DFT results

| compound | space group | case | theory | result |
|---|---|---|---|---|
| Sr6ZrO8 | Fm-3m | (210) surface, ending in O over 2 Sr (out of Sr2ZrO2) and O, from the bulk band edges | DFT-r2SCAN | electron affinity -0.2 eV |
| BaCa(CO₃)₂ | P2₁/m | interstitial H atom (Hᵢ), growth conditions most conducive to defect formation | r2SCAN with HSE06 band edges | charge-state +1 formation energy (EF at the VB maximum) -1.56 eV; charge-state -1 formation energy (EF at the VB maximum) 5.03 eV |
| zirconium oxide (ZrO₂) | Pca2₁ | O vacancy diffusion, ion charge: -2, path: the easiest that leads in all three directions | r2SCAN on a learned potential's paths | 3D migration barrier 0.75 eV |
| sapphire (Al₂O₃) | - | substitutional Mn impurity at the Al site (Mn_Al) | DFT-HSE06 | zero-phonon energy for electron capture at a centre of charge 0 4.28 eV; relaxation energy for electron capture in charge state 0 1.72 eV; average vibrational quantum for electron capture by a centre of charge 0 87 meV; Huang–Rhys factor (lower bound) for electron capture in the 0 charge state 19.7; classical barrier for nonradiative electron capture in the 0 charge state 0.95 eV; photoluminescence peak energy for radiative recombination of a conduction-band electron with the defect in charge state 0 2.56 eV |
| C40 VSi₂ (101̄1) surface | - | outermost layer half a plane of Si, subsurface Si | DFT-r2SCAN | Δz of surface Si (positive away from the slab center) -0.11 Å |
| RbYO2 | R-3m | N on O's site | r2SCAN with HSE06 band edges | full width at half maximum of the emission band at 300 K for electron capture at charge 0 0.60 eV |
| Sc-Fe-Ga compound ScFe₆Ga₆ | Immm | (011) face, outermost layer half a plane of Fe, subsurface Ga | DFT-r2SCAN | m_loc of the uppermost Fe sites 2.92 μ_B |
| tungsten molybdenum oxide (WMo₂O₆) | P4₂/mnm | (001) face, outermost layer Mo, subsurface 2 O, from the bulk band edges | r2SCAN+U | ionization energy 3.7 eV |